* NaBiSe2 in C2/c, carriers: electrons: HSE06 with spin-orbit coupling where it matters, over all directions m_e* 0.16 m0